DFT results

Compound; Symmetry; Case; Method; Remark; Result
rhombohedral BaPdZnAl; R3m; neutral palladium antisite on the zinc site (PdZn), cell size N_atoms = 32; DFT-PBEsol; -; DOS within ~0.4 eV of EF 0.674 states/eV per atom
tetragonal Sc2HfRh9; P4/mmm; scandium-site lutetium (LuSc), 1 out of 8; DFT-r2SCAN; -; DOS within ~0.4 eV of EF 0.856 states/eV per atom
trigonal Hf3Ti2VN6; P3m1; vanadium-site molybdenum (Mo_V), 1 out of 4; DFT-r2SCAN; -; DOS within ~0.4 eV of EF 0.382 states/eV per atom
Ti3Cu; Pm-3n; -; DFT-HSE06; -; DOS within ~0.4 eV of EF 0.746 states/eV per atom
Y4SiPTe2; P2/m; neutral C interstitial, 32-atom cell; DFT-r2SCAN; -; DOS within ~0.4 eV of EF 0.286 states/eV per atom
tetragonal HfIr4Al3; P4/mmm; -; r2SCAN+SOC; -; DOS within ~0.4 eV of EF 0.269 states/eV per atom
orthorhombic Hf2VRh5; Pbam; -; r2SCAN+rVV10+SOC; -; DOS within ~0.4 eV of EF 0.652 states/eV per atom
monoclinic LaY3Ni8; Cm; neutral nickel-site vacancy (VNi) (site 3 of 4), cell size N_atoms = 36; DFT (LDA); -; DOS within ~0.4 eV of EF 0.687 states/eV per atom
orthorhombic YNiGe; Pnma; -; SCAN+rVV10; -; DOS within ~0.4 eV of EF 0.531 states/eV per atom
cubic AuSb; Fm-3m; neutral antimony antisite on the gold site (SbAu), cell size N_atoms = 32; DFT (LDA); doubtful; DOS within ~0.4 eV of EF 0.499 states/eV per atom
tetragonal CrNi7; P4/mmm; -; DFT-PBEsol; -; "DOS within ~0.4 eV of EF 1.605 states/eV per atom; spin polarization near EF -22.60 %; maximum local spin moment 0.751 Bohr magnetons"
Ti2SiSb3; P-4m2; Bi substituting for Sb (9-fold site), 1 in 12; rMS-RPBEl; -; DOS within ~0.4 eV of EF 0.404 states/eV per atom
monoclinic Ba4Ag2N; P21/m; -; r2SCAN+SOC; -; DOS within ~0.4 eV of EF 0.663 states/eV per atom
rhombohedral TiPd4Al3; R-3m; aluminum-site tin (SnAl) (site 1 of 2), 1 out of 12; DFT-r2SCAN; -; DOS within ~0.4 eV of EF 0.493 states/eV per atom
HfTa7C8; P2/m; neutral Ta vacancy (site 2 of 5), 32-atom cell; DFT-PBEsol; -; DOS within ~0.4 eV of EF 0.275 states/eV per atom
MgCr4S8; R-3m; -; DFT-PBEsol; -; "DOS within ~0.4 eV of EF 0.540 states/eV per atom; spin polarization near EF 88.58 %; maximum local spin moment 2.554 Bohr magnetons"
hexagonal SrAu2In; P63/mmc; neutral indium antisite on the gold site (InAu), cell size N_atoms = 32; DFT-PBEsol; -; DOS within ~0.4 eV of EF 0.443 states/eV per atom
orthorhombic Mg5In; Amm2; -; TASK; -; DOS within ~0.4 eV of EF 0.322 states/eV per atom
tetragonal Sc3Pd12Sb; P4/mmm; -; DFT-r2SCAN; -; DOS within ~0.4 eV of EF 0.493 states/eV per atom
rhombohedral Cr2Ti2WC5; R-3m; tungsten-site molybdenum (MoW), 1 out of 4; DFT-r2SCAN; -; "DOS within ~0.4 eV of EF 0.383 states/eV per atom; spin polarization near EF 36.55 %; total magnetic moment per cell 15.15 Bohr magnetons; maximum local spin moment 1.985 Bohr magnetons"
rhombohedral SrEuCa12; R-3; -; DFT-r2SCAN; -; "DOS within ~0.4 eV of EF 1.322 states/eV per atom; spin polarization near EF 17.08 %; maximum local spin moment 7.425 Bohr magnetons; mixing enthalpy with respect to R-3 EuCa6 and R-3 SrCa6 -0.964 meV per atom"
NiAs-type AlP; -; aluminum-site ruthenium (RuAl), 1 out of 18; DFT-HSE06; -; DOS within ~0.4 eV of EF 0.139 states/eV per atom
cubic NbO; Pm-3m; niobium-site scandium (ScNb), 1 out of 12; N12; -; DOS within ~0.4 eV of EF 0.342 states/eV per atom
tetragonal Ba2CaReO6; I4/m; rhenium-site tantalum (TaRe), 1 out of 4; DFT-r2SCAN; -; DOS within ~0.4 eV of EF 0.355 states/eV per atom
cubic Rb2NbCl6; Fm-3m; -; DFT-r2SCAN; -; DOS within ~0.4 eV of EF 0.808 states/eV per atom
monoclinic In6Se7S; C2/m; closely spaced dopants; HSE06+D3(BJ); -; DOS within ~0.4 eV of EF 0.149 states/eV per atom
triclinic Pd2CoNiSb8; P-1; -; DFT-r2SCAN; -; "DOS within ~0.4 eV of EF 0.421 states/eV per atom; mixing enthalpy with respect to P21/c PdNiSb4 and P21/c PdCoSb4 -1.442 meV per atom"
rhombohedral Y8SbTe4Se3; R-3m; tellurium-site phosphorus (PTe) (site 1 of 2), 1 out of 8; DFT-PBEsol; -; DOS within ~0.4 eV of EF 0.427 states/eV per atom
cubic CeNi2; Fd-3m; nickel-site manganese (MnNi), 1 out of 16; DFT-PBEsol; -; DOS within ~0.4 eV of EF 1.961 states/eV per atom
orthorhombic Ag14GaGe; Amm2; -; DFT (LDA); -; DOS within ~0.4 eV of EF 0.285 states/eV per atom
monoclinic Sn2Ge3C; Cm; germanium-site silicon (SiGe) (next to 1 Ge and 3 Sn), 1 out of 18; DFT-HSE06; -; DOS within ~0.4 eV of EF 0.031 states/eV per atom
monoclinic Ba2Pd6BAs; C2/m; neutral hydrogen at an interstitial site (H_i), cell size N_atoms = 30; DFT-r2SCAN; -; DOS within ~0.4 eV of EF 0.458 states/eV per atom